| Crystal | Symmetry | Method | Result |
|---|---|---|---|
| TlAgTeO3 | Iba2 | HSE06 | ε_inf 5.04; index of refraction 2.24; birefringence Δn 0.040; sub-gap reflectivity R 0.147; electronic polarizability α_e 14.3 Å³ per formula unit |
| LaCuMgSe₃ | P2₁/m | r2SCAN | ε_inf 7.51; lattice contribution to the permittivity ε_latt 10.0; index of refraction 2.74; birefringence Δn 0.243; sub-gap reflectivity R 0.217; electronic polarizability α_e 22.6 Å³ per formula unit |
| Ca2CoF6 | P21/c | r2SCAN+U and HSE06 | ε_inf 2.12; lattice contribution to the permittivity ε_latt 4.42; index of refraction 1.46; birefringence Δn 0.023; sub-gap reflectivity R 0.034; electronic polarizability α_e 8.02 Å³ per formula unit |
| KNa2AuO2 | Pnnm | r2SCAN | ε_inf 3.38; lattice contribution to the permittivity ε_latt 5.28; index of refraction 1.84; birefringence Δn 0.067; sub-gap reflectivity R 0.087; electronic polarizability α_e 11.3 Å³ per formula unit |